Computed values

An O atom (bonded to 4 Zn; 3.13 Å from the defect) at an O vacancy holding two H (charge 0; as two H on metals; the missing O was bonded to 4 Zn; nearest metals Zn at 2.0 Å, Zn at 2.1 Å, Zn at 2.4 Å, Zn at 2.8 Å and Zn at 2.9 Å) in amorphous gallium zinc oxide with an atomic Ga:Zn ratio of 1:5 was studied in LAK on r2SCAN geometries (remark: such values missed their lab check; a learned potential made the glass; includes a lasting rearrangement of the glass), where its C_Q (e²qQ/h) of ¹⁷O equals 2.01 MHz.
Within r²SCAN, an O atom (bonded to 1 In and 3 Ga at 1.87 to 2.65 Å) in amorphous indium gallium oxide with an atomic In:Ga ratio of 1:5 (pristine, quenched model 3) (remark: such values missed their lab check; a learned potential made the glass) is found to have a C_Q (e²qQ/h) of ¹⁷O of 2.93 MHz and a quadrupole asymmetry parameter η of 0.50.
an O vacancy near the interface of SiO2 on the polar faces of 4H-SiC (model 3) (1.1 Å into the amorphous SiO2 from interface 1, the Si face, (0001), of 4H-SiC against SiO2, at a site bonded to 2 Si) was studied in HSE (remark: one site in one model; this method missed its lab check), where its effective electron correlation energy, U_eff, of the defect in charge state +1 equals -0.26 eV and its effective electron correlation energy, U_eff, of the defect in charge state 0 equals 3.02 eV.
Within r2SCAN+rVV10 on rescaled rev-vdW-DF2 geometries, N absorbed at a subsurface interstitial site of the Mo/Si-terminated tetragonal MoSi2(110) surface (5 N adatoms per cell (9.3 nm⁻²), the most weakly bound one moved to its preferred subsurface site no deeper than 2.15 Å while the rest remain adsorbed) (remark: the same calculation in rev-vdW-DF2 missed its lab check on pure metals; the layer reconstructs the surface, and other reconstructions may be lower; a whole plane shifted sideways, so it may depend on the slab's size; reference state: metastable, as a structure with another adatom moved lies lower) is found to have an energy relative to adsorbed N of -0.96 eV.
An O atom (of a hydroxyl; neighbours In at 2.21 Å (which has 6 O), In at 2.27 Å (5 O); H at 0.970 Å; 0.97 Å from the defect) at interstitial H (charge -1; as a hydroxyl; nearest metals Zn at 2.3 Å, In at 2.5 Å, In at 2.7 Å, In at 2.8 Å and In at 2.9 Å) in amorphous indium zinc oxide with an atomic In:Zn ratio of 2:1 was studied in r²SCAN (remark: not checked against measurements; a learned potential made the glass; it may ionize in a larger cell; metals trap two of the electrons, and in HSE06 such forms are almost never as stable as charge +1; without the cell's charged background, about 0.2 eV higher per unit of positive charge; with the core hole its sign may differ), where its O 1s binding energy shift in the initial-state approximation, relative to the O mean in the pristine film equals 0.44 eV and its O 1s BE shift (initial state only, same atom, defective minus pristine) equals 0.28 eV.
Within PBE0-D3(BJ)/SMD//B3LYP-D4, SiGe etching by aqueous OH⁻ plus N(CH3)4⁺ (cluster SiH2(OH)-GeH3, Si-Ge bond broken) (3 more waters included explicitly, 1 mol dm⁻³ etchant with its components already associated, proceeds associatively) (remark: this method missed its lab check; the change with temperature is unreliable; ωB97M-V's barriers for Ge and SiGe are far above those from measured etch rates) is found to have a log10(k_Eyring/s⁻¹) per bond at 80 °C with 1 mol/L pre-associated etchant of 5.1.
Within r2SCAN-D4//ωB97X-D3(BJ), gaseous Mo(CO)4(py) (name: tetracarbonyl(pyridine)molybdenum) (remark: not checked against measurements) is found to have a vertical ionization energy of 7.44 eV, an adiabatic ionization energy (AIE) of 7.27 eV, a vertical electron affinity of 1.27 eV, an EA (adiabatic) of 1.46 eV and an anion vertical electron detachment energy (VEDE) of 1.57 eV.
an antipolar Pbca HfO2 (001) slab in vacuum (6 cation layers) (indexed with a = 10.0 Å, b = 5.2 Å, c = 5.0 Å, clean slab biaxially strained by +3%) was studied in r2SCAN+rVV10 (remark: not checked against measurements; it may have no barrier to the lower form; only metastable), where its surface formation energy (mean of both faces, relative to the equally strained crystal) equals 2.07 J/m^2, its ΔE vs. unstrained bulk m-phase (P21/c) equals 709.6 meV per cation, its relative energy (vs. this slab's lowest-energy structure found) equals 66 meV per cation and its magnitude of the vacuum-level step across the film equals 0.00 eV.
extra H atom at an interstitial site near the amorphous HfO2/amorphous Al2O3 interface (d = 5.8 Å from interface 1 into a-HfO2, bonding: 1 O (q = +1), 3 Hf (q = -1), E_F = VBM of a-HfO2, reference: molecular H2) was studied in HISS (remark: one site in one model; its depth differs with its charge; not checked against measurements), where its formation energy for a defect charge of -1 equals 5.51 eV.
Within HSE06 ΔSCF on r2SCAN geometries, chromium incorporated on the zirconium sublattice in monoclinic zirconium(IV) oxide [No. 14] (charge +2, atom: Zr with 7 O at 1.98 to 2.86 Å, 4.2 Å from the defect) (remark: such values missed their lab check, which had only other elements; metastable, as the same atoms form a lower defect; the ground state's spin is unsure) is found to have a Zr 3d core-electron binding energy shift (ΔCEBE) relative to the pristine lattice of 0.29 eV.
Within PBEsol on r2SCAN geometries, an added La atom in a-Si4O5N2 (E_F = E_CBM − E_g/2) (remark: not checked against measurements; a learned potential made the glass) is found to have a most stable charge state of 1 e.
Within r2SCAN+rVV10, Li and Ta co-doped wurtzite AlN (12.5% and 12.5% of cation sites, respectively) (σ = 0, Al36Li6Ta6N48 SQS (one configuration), lowest path found for P reversal of 48 f.u., no constraint on the path) (remark: not checked against measurements) is found to have a polarization switching barrier of 12.0 meV per formula unit.
An In atom (bonded to 6 O; 3.73 Å from the defect) at interstitial H (charge -1; as H on metal; nearest metals Zn at 1.9 Å, In at 1.9 Å, Zn at 2.1 Å, Zn at 2.2 Å and In at 3.4 Å) in a-In–Ga–Zn–O with cation ratio In:Ga:Zn = 2:1:3 was studied in r²SCAN (remark: not checked against measurements; a learned potential made the glass; usually not the lowest form at this charge; includes a lasting rearrangement of the glass; without the cell's charged background, about 0.2 eV higher per unit of positive charge; with the core hole its sign may differ), where its In 1s binding energy shift in the initial-state approximation, relative to the In mean in the pristine film equals -0.01 eV and its In 1s BE shift (initial state only, same atom, defective minus pristine) equals -0.14 eV.
Within RPBE on r2SCAN+rVV10 geometries, one Cs atom on free-standing monolayer 1T-PtSe2 with one Pt vacancy (remark: the same calculation in r2SCAN+rVV10 missed its lab check; a much deeper state that heals the lattice may be missing) is found to have an E_ads at the most favorable site, referenced to the isolated atom, positive for binding of 2.29 eV and a ΔE_min (ref. adatom on pristine sheet) of -0.75 eV.
La/K co-doped perovskite BaZrO3 (1 La_Ba + 1 K_Ba per 8 f.u.) (lowest-energy configuration found, zero stress, space group P-4m2, pseudocubic axes with a ≤ b ≤ c) was studied in GGA-PBEsol (remark: not checked against measurements), where its cell length a equals 4.143 Å, its length of lattice vector b equals 4.143 Å, its length of lattice vector c equals 4.184 Å, its V_f.u. equals 71.82 Å³ and its average cation–anion–cation bond angle between linked octahedra equals 167.0 degrees.
Within rev-vdW-DF2//r2SCAN+rVV10, InMe3 adsorbed on GaAs(110), with one OH on each top Ga and one H on each top As (molecular adsorption, coverage 0.74 nm⁻²) (remark: not checked against measurements; the surface is metastable, as it has a lower form; at best metastable, as a reacted form is lower in r2SCAN+rVV10) is found to have an E_slab+ads − E_slab − E_ads,free of -0.92 eV.
Sn dissolved in Nb4N3 [No. 139] (Δμ_i ≤ 0 and vacancy E_f ≥ 0 as the only bounds on the rich limits, no limits from other compounds) was studied in r²SCAN (remark: not checked against measurements), where its equilibrium interstitial diffusion activation energy Q in the Nb-rich limit, measured from its lowest-energy site equals 6.26 eV and its equilibrium interstitial diffusion activation energy Q in the N-rich limit, measured from its lowest-energy site equals 7.88 eV.
a Ga vacancy with added 3 H near the interface of amorphous Al2O3 on β-Ga2O3(-201) (2.3 Å deep, β-Ga2O3 side of interface 1) was studied in r²SCAN (remark: one site in one model; includes a wider rearrangement of the stack; not checked against measurements), where its E_b relative to 3 free H atoms (positive if bound), at fixed charge q = 0 equals 16.32 eV and its binding energy (positive if bound) relative to 3 free H atoms (Fermi level at the VBM of β-Ga2O3) equals 14.83 eV.
Within RPBE, the Mn impurity in a Σ3(110) twist boundary of BCC Mo (with 1.19 solute atoms per square nanometre) (remark: the same calculation in r2SCAN missed its lab check) is found to have a minimum segregation energy over all sites, relative to the most stable bulk Mo site (negative if bound) of -0.10 eV.
Ba-doped polar orthorhombic Hf0.5Zr0.5O2 (Pca2₁) with Ba on 6.25% of cation sites and charge-compensating vacancies on 3.12% of O sites ((111) layer biaxially strained by 0%, one Hf15Zr15Ba2O62 quasirandom cell, no configurational averaging) was studied in r2SCAN+rVV10, where its volume per cation site equals 34.12 Å³, its average anion off-centring along the polar direction, relative to the fluorite sites equals 0.296 Å and its average in-plane normal stress, (σ_1 + σ_2)/2, tension positive equals -0.2 GPa.
A Br atom (in Br3Ti; bonded to Ti) of reacted TiBr4 (split into Br3Ti (on Ir and O) and Br (on Ir)) on Ir(111) with one fcc-bound O atom per four top-layer Ir atoms (2×2 periodicity) (adsorbed at an areal density of 0.98/nm²) was studied in r2SCAN+rVV10 (remark: other products may be lower), where its interatomic distance between bonded Br and Ti atoms equals 2.38 Å and its vertical offset Δz from the highest non-H atom of the pre-adsorption surface equals 3.7 Å.
an isolated Pt adatom on W(110) under 3% biaxial tensile strain was studied in transition-state theory on r2SCAN+rVV10 (remark: not checked against measurements), where its hop frequency per pathway in the easiest direction at 25 °C equals 71 s⁻¹, its hop frequency per pathway in the easiest direction at 100 °C equals 7100 s⁻¹, its hop frequency per pathway in the easiest direction at 250 °C equals 1.3e+06 s⁻¹ and its hop frequency per pathway in the easiest direction at 400 °C equals 2.5e+07 s⁻¹.
A Ga atom (bonded to 4 O; 3.47 Å from the defect) at an O vacancy with one H 4.0 Å away (charge -1; as H on metal; the missing O was bonded to 1 Ga and 2 Zn; the metals nearest to the vacant site are Zn at 1.4 Å, Zn at 1.7 Å, Ga at 2.1 Å, Ga at 3.1 Å and Zn at 3.2 Å) in amorphous Ga-Zn oxide (Ga:Zn = 1:2) was studied in HSE06 on r2SCAN geometries (remark: such values missed their lab check; a learned potential made the glass; metals trap two of the electrons, and in HSE06 such forms are almost never as stable as charge +1), where its ⁷¹Ga quadrupolar coupling constant C_Q equals 16.6 MHz.
Within HSE, Co substituting for Mo next to O substituting for S in free-standing single-layer 2H-MoS2 (remark: a hybrid suits the metal reservoir poorly; not checked against measurements) is found to have a formation energy when neutral (from hcp Co, O2 gas, bcc Mo and α-S) of 3.22 eV.